When an O atom (bonded to 1 Ga and 3 Zn; 2.71 Å from the defect) at an O vacancy (charge 0; the missing O was bonded to 1 In, 1 Ga and 2 Zn; nearest metals Ga at 1.5 Å, Zn at 1.7 Å, In at 2.3 Å, Zn at 2.6 Å and Zn at 3.3 Å) in amorphous InGaZnO4 is calculated with LAK on r2SCAN geometries (remark: such values missed their lab check; a learned potential made the glass), the oxygen-17 quadrupolar coupling C_Q is -2.13 MHz. We ran rev-vdW-DF2 on the band of the Hf-O stretch of OH bonded to Hf (mixed with the bend of OH bonded to Hf; the 2nd highest in wavenumber of 3 such; one mode per cell) at the reacting site before the step Hf-O-H* + SiCl4 → Hf-O-SiCl3* + HCl (earlier: HfCl4 binds at O-H and loses Cl as HCl, then H2O replaces the grafted group's Cl with OH, releasing HCl (three times)) on α-cristobalite SiO2(101) slab bearing 4.9 single silanols (≡Si-OH) per square nanometer of surface (computational cell 1.6 nm² in area) and found that its mean internuclear distance r of the bonds taking part in the stretch is 1.995 angstrom.